DFT results

crystal & symmetry & case & functional & remark & energy of formation [eV] \\
\hline
hafnium titanate & P1, triclinic & neutral V$_{\mathrm{Hf}}$, Wyckoff position 1a at (0, 0, 0), Hf-rich limit & r2SCAN & - & 14.7 \\
LaScSi & I4/mmm & neutral La vacancy, La-rich & r2SCAN & ends as Sc on La's site beside a vacancy of Sc & 2.3 \\
chalcopyrite InGaP$_2$ & I$\bar{4}$2d, tetragonal & neutral V$_{\mathrm{In}}$, In-rich regime & r2SCAN & ends as P on In's site beside a vacancy of P & 4.4 \\
Al1 As4 In3 & P$\bar{4}$3m, cubic & neutral V$_{\mathrm{Al}}$, Al-rich regime & r²SCAN+rVV10 & ends as As on Al's site beside a vacancy of As & 3.9 \\
Bi3 O2 Sr6 & I4/mmm, tetragonal & neutral V$_{\mathrm{Sr}}$, Wyckoff 4e, x = 0, y = 0, z = 0.31, strontium-rich growth conditions & r²SCAN+rVV10 & ends as Bi on Sr's site beside a vacancy of Bi & 3.5 \\
Hf3 O8 Zr1 & I$\bar{4}$2m, tetragonal & neutral V$_{\mathrm{Zr}}$, Zr-rich regime & r2SCAN & Another defect let the crystal relax to a form that is 22 meV per atom lower, so the crystal is unstable at 0 K, and these numbers are for the undistorted form & 14.6 \\
Ti3SnO8 & Immm & neutral Sn vacancy, Sn-rich & r2SCAN & - & 8.8 \\
Gd2Ru2O7 & Fd-3m & neutral Ru vacancy, Ru-rich & r2SCAN & ends as Gd on Ru's site beside a vacancy of Gd & 3.6 \\